Calculated properties

Q: What does PBE give for rhombohedral AlGa5InSb7 (R3m, no. 160) ((10-10)-plane biaxial strain: +2.4%)?
A: The lattice constant c is 77.98 Å, the density is 4.979 g/cm³, the mean distance to the nearest neighbour is 2.724 Å, the shortest distance from In to its first shell of neighbours is 2.817 Å, the longest distance from In to its first shell of neighbours is 2.907 Å and the strain normal to the (10-10) plane is -1.406 %.

Q: What does PBE give for tetragonal Al3Co4B2 (P4/mmm, no. 123)?
A: The largest spin moment on one atom is 0.510 μB.

Q: What does LDA give for trigonal AlGa2N3 (P3m1, no. 156) (+2.4% axial strain in the [11-20] direction)?
A: The lattice constant a is 3.131 Å, the lattice constant c is 15.18 Å, the density is 5.290 g/cm³, the mean distance to the nearest neighbour is 1.905 Å, the shortest distance from Ga to its first shell of neighbours is 1.920 Å and the longest distance from Ga to its first shell of neighbours is 1.944 Å.

Q: What does PBE give for tetragonal Zn3Mn (P4/mmm, no. 123) ((001)-plane biaxial strain: +0.8%)?
A: The strain normal to the (001) plane is -0.851 %.

Task: estimate the LDA result for trigonal Ge2Ga2S5 (P-3m1, no. 164).
Answer: density of states within about 0.2 eV of the Fermi level 0.146 states/eV per atom, elastic constant C11 78.22 GPa, elastic constant C12 96.23 GPa, elastic constant C13 29.51 GPa, elastic constant C33 65.65 GPa and elastic constant C44 2.81 GPa

Q: What does PBE+U give for triclinic Fe2CuSb2O8 (P-1, no. 2)?
A: The volume is 13.1 Å³ per atom.

Task: estimate the optB88-vdW result for orthorhombic ordered ReS1.5Te0.5 (Imm2, no. 44) (remark: doubtful: it includes the strain energy of another functional's geometry).
Answer: formation energy -0.27 eV per atom

Q: What does SevenNet-l3i5 (machine-learned potential) give for triclinic V2ZnP4O14 (P-1, no. 2)?
A: The volume is 12.3 Å³ per atom.

Q: What does PBEsol give for trigonal Sc3C2F (P-3m1, no. 164) (ordered P-3m1 structure with 33% unlike-atom pairs)?
A: The volume is 12.9 Å³ per atom.

Q: What does PBEsol give for tetragonal Sb2S2Te (I4/mmm, no. 139) (under 2 GPa pressure)?
A: The volume is 23.8 Å³ per atom.

Q: What does r²SCAN give for AgKTa2S6 (Cmmm)?
A: The calculated band gap is 0.00 eV.

Q: What does PET-MAD-S 1.6 (machine-learned potential) give for monoclinic GaAlIn2Sc2N6 (Pm, no. 6) ((010)-plane biaxial strain: +0.5%)?
A: The energy relative to the unstrained cell is 0.842 meV/atom and the mean in-plane stress, positive in tension is 2.372 GPa.

Task: estimate the PBE result for tetragonal GaTlSb2 (P4/mmm, no. 123) (constrained to the TlGaBi2 lattice) (remark: doubtful: the k-mesh, or the interpolation on it, may be too coarse).
Answer: density of states within about 0.2 eV of the Fermi level 0.440 states/eV per atom and mean Fermi velocity 6.839 10⁵ m/s

Task: estimate the LDA result for Sc2InN3 (P-3m1) (+2% biaxial strain in the (0001) plane) (remark: without LO-TO splitting).
Answer: highest zone-center phonon 606 cm⁻¹

Q: What does r²SCAN give for tetragonal Al4CuAg (P4/mmm, no. 123)?
A: The volume is 17.5 Å³ per atom.

Q: What does PBEsol give for tetragonal SnTiBa2O6 (P4/mmm, no. 123) (under 4 GPa pressure)?
A: The lattice constant a is 5.680 Å, the lattice constant c is 4.036 Å, the density is 6.852 g/cm³, the mean distance to the nearest neighbour is 2.150 Å and the mean distance from the Ba site to its 12 nearest neighbours is 2.845 Å.